DFT results

| Formula | Space group | Case | Functional | Remark | Result |
|---|---|---|---|---|---|
| PtSn4 | Ccce | (001) surface, 6.5 Å film | PBE | - | density of states within about 0.2 eV of the Fermi level 0.522 states/eV per atom |
| FeNi | - | (101)-oriented slab, approximately 10 Å thick, {111} in cubic notation | PBE | - | density of states within about 0.2 eV of the Fermi level 0.887 states/eV per atom; spin polarisation near the Fermi level -61.73 %; largest spin moment on one atom 2.822 μB |
| (110)-oriented CsCl-type AlNi surface | - | thickness t = 8.1 Å | PBE | - | density of states within about 0.2 eV of the Fermi level 0.512 states/eV per atom |
| (11-20)-oriented AsGePZn surface | R3m | thickness t = 6.0 Å | WC | - | density of states within about 0.2 eV of the Fermi level 0.419 states/eV per atom |
| (010)-oriented Mo2Ta3W surface | Amm2 | thickness t = 9.6 Å | r2SCAN | - | density of states within about 0.2 eV of the Fermi level 0.948 states/eV per atom |
| (0001)-oriented Sn surface | P6_3/mmc | 23.0 Å layer with hydrogen surface passivation | PBE+D3(BJ) | doubtful | density of states within about 0.2 eV of the Fermi level 0.026 states/eV per atom |
| 4H-Au | P63/mmc | (0001) surface, 4.8 Å film | PBE | doubtful | density of states within about 0.2 eV of the Fermi level 0.295 states/eV per atom |
| CoNiGeSi | Pmc21 | (010) surface, 11.5 Å film | LDA | - | density of states within about 0.2 eV of the Fermi level 0.354 states/eV per atom |